Computed values

[HSE12] FeMn [Pm-3m] (remark: doubtful): volume = 15.3 Å³/atom
[MACE-MPA-0+D3(BJ) (machine-learned potential)] orthorhombic barium tin oxide Ba3Sn2O7 [No. 65], -1% biaxial strain parallel to (001): volume = 15.5 Å³/atom